Simulation summary

* tetragonal NpNi$_{2}$Si$_{2}$ (#139), Pb$_\text{Si}$ defect, 1 out of 16: PBEsol a-axis lattice constant 3.912 Å, lattice constant c 9.646 Å, average distance from the dopant site to its 5 nearest neighbors 2.575 Å, change in cell volume per atom 2.589 %
* rhombohedral Yb$_{3}$Pt$_{4}$ (#148), V$_\text{Pt}^{×}$ defect (site 1 of 3), 28-atom supercell: PBEsol (remark: doubtful: the average over energy may be far from the value at the Fermi level itself, and can even change the other way) D(E) averaged from about 0.4 eV below to about 0.4 eV above E$_{F}$ 6.851 states/eV per atom
* GeP (R3m): r2SCAN D(E) averaged from about 0.2 eV below to about 0.2 eV above E$_{F}$ 0.021 states/eV per atom
* A15 V$_{3}$Co, Ru$_\text{V}$ defect, 1 out of 24: PBEsol D(E) averaged from about 0.4 eV below to about 0.4 eV above E$_{F}$ 1.108 states/eV per atom
* cubic pyrochlore scandium digermanate: r2SCAN0 strong-absorption onset (α = 10 μm⁻¹) 7.395 eV, 589 nm reflectivity 9.927 %, index of refraction n for 589 nm light 1.920, extinction coefficient at 589 nm 0.000, index of refraction n for 193 nm light 2.270, extinction coefficient at 193 nm 0.000; vs expt.: Sc2Ge2O7 (C2/m): refractive index 1.847
* hexagonal Hf$_{3}$IrAl$_{3}$Si$_{2}$ (#189): PBEsol (remark: without LO-TO splitting) maximum zone-center phonon frequency (no LO-TO splitting) 411 cm-1
* Ti4CoZn3 (P4/mmm), (110) surface, 4.3 Å film: r2SCAN (remark: doubtful) work function 4.28 eV
* cubic Cr$_{3}$Ir (#223): MS-B86bl D(E) averaged from about 0.4 eV below to about 0.4 eV above E$_{F}$ 1.328 states/eV per atom
* KLiS, (100) film, about 13 Å thick, with Na for the outermost K: r2SCAN valence band maximum below the vacuum level 4.86 eV
* monoclinic Cd$_{3}$HgSe$_{4}$ (#6), V$_\text{Hg}^{×}$ defect, 32-atom supercell: BEEF-vdW (remark: doubtful: the moment doesn't fit the electron count, so bands are partly filled on this k-mesh) net spin magnetisation per cell 1.248 μ_B, max. atomic spin moment m$_{s}$ 0.141 μ_B
* rhombohedral Ti$_{4}$MoC$_{5}$ (#166): BEEF-vdW D(E) averaged from about 0.4 eV below to about 0.4 eV above E$_{F}$ 0.279 states/eV per atom
* stannite-type Cu$_{2}$HgGeS$_{4}$: HSE12s computed largest spacing between adjacent energy levels near the Fermi level 1.444 eV, computed E$_{gap}$ (HOMO-LUMO) 1.444 eV; vs expt.: Cu2HgGeS4 (high-temperature orthorhombic, Pmn21): band gap 1.6 eV
* monoclinic Al$_{5}$P$_{4}$Sb (#12): r2SCAN D(E) averaged from about 0.4 eV below to about 0.4 eV above E$_{F}$ 0.216 states/eV per atom
* orthorhombic Pd$_{13}$Cu$_{3}$ (#38), Ni$_\text{Pd}$ defect (site 3 of 7), 1 out of 26: PET-OMat-S (machine-learned potential) substitution energy E$_{sub}$ 0.10 eV
* monoclinic Sr$_{2}$Au$_{2}$Sb (#12), Sb$_\text{Au}^{×}$ defect, 30-atom supercell: HSEsol D(E) averaged from about 0.4 eV below to about 0.4 eV above E$_{F}$ 0.322 states/eV per atom
* monoclinic Pb$_{3}$SeTe$_{2}$(010) (#15), 20.2 Å thick film: mBEEF electron affinity χ 4.14 eV